Computed values

formula	space group	theory	remark	Zr2Si–Ti2Si mixing energy (I4/mcm endmembers as reference) [meV/atom]
monoclinic ordered Zr0.75Ti1.25Si	Pm	BLYP	doubtful: it includes the strain energy of another functional's geometry	38.40